When TiO2:Al (rutile, 2 Al_Ti + 1 V_O in 12 f.u.) (lowest-energy configuration found, zero stress, space group Pm) is calculated with r2SCAN+rVV10 (remark: not checked against measurements), the fractional contribution of oxygen to the valence band edge is 0.98, the fraction of Ti character at the bottom of the conduction band is 0.95 and the fraction of O character at the bottom of the conduction band is 0.05.